Simulation summary

When La2N9Ti2Zr4 [#12] is calculated with DFT-PBEsol, the area-weighted mean surface energy from the Wulff construction is 1.10 J m⁻², the percentage of total facet area from the dominant form in the equilibrium morphology is 53 %, the flatness of the minimum-surface-energy crystal shape is 1.18, the elongation of the equilibrium crystal shape is 1.08, the ECS sphericity is 0.86 and the energy of formation of a 5 nm nanocrystal is -1.536 eV per atom. We ran r2SCAN+U on pre-perovskite O3PbTi [#87] and found that its area-weighted mean surface energy from the Wulff construction is 0.49 J m⁻², its percentage of total facet area from the dominant form in the equilibrium morphology is 56 %, its flatness of the minimum-surface-energy crystal shape is 1, its elongation of the equilibrium crystal shape is 1.61, its ECS sphericity is 0.88 and its energy of formation of a 5 nm nanocrystal is -2.484 eV per atom. We ran DFT-r2SCAN on MgO3Se [#15] and found that its area-weighted mean surface energy from the Wulff construction is 0.50 J m⁻², its percentage of total facet area from the dominant form in the equilibrium morphology is 34 %, its flatness of the minimum-surface-energy crystal shape is 1.45, its elongation of the equilibrium crystal shape is 1.26, its ECS sphericity is 0.86 and its energy of formation of a 5 nm nanocrystal is -1.731 eV per atom. We ran r2SCAN+rVV10 on Cl8RbSc8 [#166] and found that its area-weighted mean surface energy from the Wulff construction is 0.36 J m⁻², its percentage of total facet area from the dominant form in the equilibrium morphology is 47 %, its flatness of the minimum-surface-energy crystal shape is 2.31, its elongation of the equilibrium crystal shape is 1 and its energy of formation of a 5 nm nanocrystal is -1.625 eV per atom.